Computed values

formula & symmetry & system & theory & remark & result \\
\hline
amorphous In-Ga oxide (In:Ga = 2:1) & - & O atom (neighbours Ga at 1.95 Å (which has 4 O), In at 2.11 Å (5 O), In at 2.21 Å (5 O), In at 2.35 Å (6 O); 2.15 Å from the defect) at an O vacancy (charge +1; the missing O was bonded to 4 In; nearest metals In at 2.1 Å, In at 2.2 Å, In at 2.4 Å, In at 2.5 Å and Ga at 3.4 Å) & r2SCAN & a learned potential made the glass; it may ionize in a larger cell; this form is never the stable one in HSE06 & net s spin on the atom (in its PAW sphere) 0.007 electrons; net p spin on the atom (in its PAW sphere) 0.030 electrons \\
Sr2TiO4 (Ruddlesden-Popper) & - & (001) film at +3% biaxial strain, space group Aea2, the ideal Ruddlesden-Popper cell's axes a ≤ b & PBEsol & the same calculation in PBEsol on the r2SCAN+rVV10 structure missed its lab check; functionals give different space groups & optical permittivity along a 4.85; optical permittivity along b 4.85; optical permittivity along c 4.77 \\
clean Cu(111) surface & - & reaction Ru(EtCp)(NC4H4) → Ru(EtCp)* + NC4H4* (Ru(EtCp)(NC4H4) = (ethylcyclopentadienyl)(pyrrolyl)ruthenium), cell footprint 0.88 nm² & r2SCAN+rVV10 & this method missed its lab check on barriers & transition-state energy (relative to the separated reactants) -0.27 eV \\
wurtzite GaN & P63mc & interstitial Mn & r2SCAN with HSE06 band edges & a lower state may be missing; a charge may not be stable & highest stable charge 3 e \\
In-Ga-Zn oxide (amorphous, 2:3:1 metal atomic ratio) & - & Ga atom (with a share of the trapped electrons; neighbours O at 1.89, 1.93 and 1.98 Å; nearest metal Ga at 2.59 Å; 1.46 Å from the defect) at an O vacancy (charge 0; the missing O was bonded to 1 In and 2 Ga; nearest metals Ga at 1.5 Å, Ga at 1.5 Å, In at 2.3 Å, Ga at 2.7 Å and Ga at 3.5 Å) & LAK on r2SCAN geometries & such values missed their lab check; a learned potential made the glass & quadrupole coupling C_Q of ⁷¹Ga -21.7 MHz; field-gradient asymmetry η 0.37 \\
free-standing (101) slab of polar orthorhombic (Pca21) HfO2 with 8 cation layers & - & P along c, 1 F⁻ adsorbed on the P+ surface and 1 F substituting for O on the P− surface per 36 Å² & r2SCAN+rVV10 & not checked against measurements & effective coordination number in cation layer 1 (counted from the polarization's positive face) 5.2; effective coordination number in cation layer 2 (counted from the polarization's positive face) 6.7; effective coordination number in cation layer 3 (counted from the polarization's positive face) 6.8; effective coordination number in cation layer 4 (counted from the polarization's positive face) 6.7; effective coordination number in cation layer 5 (counted from the polarization's positive face) 6.7; effective coordination number in cation layer 6 (counted from the polarization's positive face) 6.8 \\
ZnInGaO4 & R3m, rhombohedral & F_i defect, using elemental reference phases for the atomic chemical potentials & HSE06 & a lower state may be missing; not checked against measurements & formation energy with Fermi level in mid gap 0.28 eV; most stable charge with Fermi level in mid gap -1 e; formation energy with Fermi level at valence band top (charge +1) 0.00 eV; formation energy with Fermi level at valence band top (charge 0) 0.73 eV; formation energy with Fermi level at valence band top (charge -1) 1.80 eV \\
6-atom W nanocluster on the CH3-capped Si(111) surface, one CH3 per top Si atom & - & lowest-lying isomer found, unreacted with the support & r2SCAN+rVV10 & this method missed its lab check & energy per atom relative to the bulk metal 3.91 eV; binding energy per atom against free atoms (positive if bound) 4.45 eV \\